{"formula": "ordered Ga0.5Al0.5Sb", "sg": "Pmn21, no. 31", "xc": "rev-vdW-DF2", "hole effective mass (harmonic mean over directions) [mₑ]": 0.108}
{"formula": "Ba3As2O2Se6", "sg": "P-3m1, no. 164", "xc": "MS1", "remark": "doubtful", "hole effective mass (harmonic mean over directions) [mₑ]": 0.768}
{"formula": "Ca2HgBr6", "sg": "C2/m, no. 12", "case": "sheet, 4 ML", "xc": "r²SCAN+D3(BJ)", "remark": "doubtful", "hole effective mass (harmonic mean over directions) [mₑ]": 0.852}
{"formula": "InGeS3", "sg": "P-31m, no. 162", "xc": "r²SCAN+D3(BJ)-ATM", "hole effective mass (harmonic mean over directions) [mₑ]": 1.297}
{"formula": "Cu2ZnBr4", "sg": "P-42m, no. 111", "xc": "HLE17", "hole effective mass (harmonic mean over directions) [mₑ]": 1.496}
{"formula": "InAl2Ga3Se5S", "sg": "Cm, no. 8", "xc": "r²SCAN-L", "hole effective mass (harmonic mean over directions) [mₑ]": 0.404}
{"formula": "LaCmCl6", "sg": "P-6", "xc": "DFT (r2SCAN)", "hole effective mass (harmonic mean over directions) [mₑ]": 2.100, "Voigt–Reuss–Hill shear modulus [GPa]": 19.67, "E_VRH [GPa]": 50.43, "ω_max(Γ) of the simulation cell [1/cm]": 259.6, "largest atomic spin magnetic moment [μ_B]": 6.534, "enthalpy of mixing ΔH_mix relative to CmCl3 and LaCl3 in the P63/m structure [meV atom⁻¹]": 3.829}
{"formula": "Ba3SrMg2Si4O14", "sg": "Cm, no. 8", "xc": "DFT (r2SCAN)", "remark": "doubtful", "hole effective mass (harmonic mean over directions) [mₑ]": 3.597}
{"formula": "HgZn4SeTe4", "sg": "R3m", "xc": "DFT (r2SCAN)", "hole effective mass (harmonic mean over directions) [mₑ]": 0.192}
{"formula": "ReSeTe", "sg": "F-43m", "xc": "r²SCAN+rVV10", "hole effective mass (harmonic mean over directions) [mₑ]": 0.416}
{"formula": "ScGeBiTe4", "sg": "R3m", "xc": "MGGAC", "hole effective mass (harmonic mean over directions) [mₑ]": 0.283}
{"formula": "Ba2PI", "sg": "R-3m", "xc": "vdW-DF-C09", "remark": "doubtful", "hole effective mass (harmonic mean over directions) [mₑ]": 1.595}
{"formula": "chalcopyrite MgSnSb2", "xc": "DFT (PBEsol)", "hole effective mass (harmonic mean over directions) [mₑ]": 0.083, "Voigt–Reuss–Hill shear modulus [GPa]": 15.82, "E_VRH [GPa]": 41.83, "elastic tensor component C11 [GPa]": 52.84, "elastic tensor component C12 [GPa]": 32.25}
{"formula": "ordered Ba0.5Sr0.5Cl2", "sg": "R-3m, no. 166", "xc": "rMS-RPBEl", "hole effective mass (harmonic mean over directions) [mₑ]": 1.337}
{"formula": "MgCd3SeSTe2", "sg": "Cm, no. 8", "xc": "GLLB-SC", "hole effective mass (harmonic mean over directions) [mₑ]": 0.318}
{"formula": "MnPd2O6", "sg": "P-31m, no. 162", "case": "sheet, 1-layer", "xc": "hybrid DFT (HSE06)", "hole effective mass (harmonic mean over directions) [mₑ]": 2.619, "largest atomic spin magnetic moment [μ_B]": 2.828}
{"formula": "KNaCdSnS4", "sg": "I-4, no. 82", "xc": "SCAN+rVV10", "hole effective mass (harmonic mean over directions) [mₑ]": 0.933}
{"formula": "Ba4SnF10", "sg": "I4/m, no. 87", "xc": "vdW-DF-cx", "remark": "doubtful", "hole effective mass (harmonic mean over directions) [mₑ]": 5.186}
{"formula": "CsAcCl4", "sg": "Fd-3m, no. 227", "xc": "DFT (r2SCAN)", "remark": "doubtful", "hole effective mass (harmonic mean over directions) [mₑ]": 3.241}
{"formula": "Ti2N2O", "sg": "Cmc21, no. 36", "xc": "TM", "remark": "doubtful", "hole effective mass (harmonic mean over directions) [mₑ]": 2.031}
{"formula": "MgCdS2", "sg": "Cm", "xc": "GLLB-SC", "hole effective mass (harmonic mean over directions) [mₑ]": 0.707}
{"formula": "LiCu2TaSe4", "sg": "P-42m, no. 111", "xc": "DFT (PBEsol)", "remark": "doubtful", "hole effective mass (harmonic mean over directions) [mₑ]": 0.658}
{"formula": "Ga4Te2SeS", "sg": "Pm, no. 6", "xc": "r²SCAN+D3(BJ)", "hole effective mass (harmonic mean over directions) [mₑ]": 0.287, "enthalpy of mixing ΔH_mix from the P2/m end members Ga2TeS and Ga2TeSe [meV atom⁻¹]": 3.026}
{"formula": "BaTa2O6", "sg": "P-31m, no. 162", "xc": "DFT (r2SCAN)", "hole effective mass (harmonic mean over directions) [mₑ]": 1.109}